Calculations on Ge4S2SeTe (Cm, monoclinic) with RPBE (remark: doubtful: it includes the strain energy of another functional's geometry) yield an energy relative to the Pm order with 22% unlike pairs of -2.576 meV/atom.